- Pb3Sn2S5 in C2/m, monoclinic, Se(S) defect (site 1 of 3), substituted fraction x = 1/15: r2SCAN (remark: doubtful: the cells may differ in a second way, such as a distortion that only some of them made, so their differences needn't come from the stated change) lattice constant a 13.91 Å, lattice constant b 4.184 Å, lattice constant c 10.36 Å, mean distance from the doped site to its 6 nearest neighbours 3.044 Å, change in volume per atom 2.042 %
- rhombohedral graphite (C) in R-3m, rhombohedral, N(C) defect, 6.25% N-doped: r²SCAN+rVV10 lattice constant a 2.448 Å, lattice constant c 9.866 Å, mean distance from the doped site to its 3 nearest neighbours 1.412 Å, change in volume per atom -2.340 %
- SiGe3O8 in C2, monoclinic, Ge(i) (q = 0) defect, 24-atom cell, chemical potentials of the pure elements: WC (remark: doubtful: it includes the strain energy of another functional's geometry) defect formation energy 1.60 eV
- TiO2 in I4_1/amd, tetragonal, Al(Ti) defect, (001)-oriented, in-plane biaxial strain of +2.4%, 1 of 8 sites doped: PBEsol substitution energy 3.18 eV
- HfZrSi2O8 in I-4, tetragonal: PBE volume 10.0 Å³/atom
- Mg2CdZnO4 in P3m1, trigonal: PBE+D3(BJ) calculated band gap 1.06 eV
- (11-20) FePd surface in R-3m, rhombohedral, 6.8 Å slab: r2SCAN (remark: doubtful: it includes the strain energy of another functional's geometry) surface energy 1.81 J/m2
- ZrO2 in P4_2/nmc, tetragonal, Ta(Zr) defect, 12.5% Ta-doped: PBEsol lattice constant a 3.587 Å, lattice constant c 5.139 Å, mean distance from the doped site to its 4 nearest neighbours 1.991 Å, change in volume per atom -0.729 %
- (0001) Al2O3 surface in P3_121, trigonal, 8.3 Å slab: PBEsol electron affinity 3.50 eV; vs measured: Al2O3 (phase not stated): electron affinity = 1 eV
- Nb2CO in R-3m, rhombohedral: MACE-MPA-0 (machine-learned potential) lowest optical phonon at the zone centre (negative if imaginary) 84.98 cm⁻¹
- ZrC, (110) film, about 8 Å thick, with Ti for the outermost Zr: r²SCAN+SOC work function 4.14 eV
- (0 1 0) BiSeI surface in Pnma, orthorhombic, 8.5 Å slab: HSE06@PBE ionization energy 6.46 eV; vs measured: BiSeI (Pnma): ionisation energy = 6.3 eV (approximate, BiOI contamination on sample surface)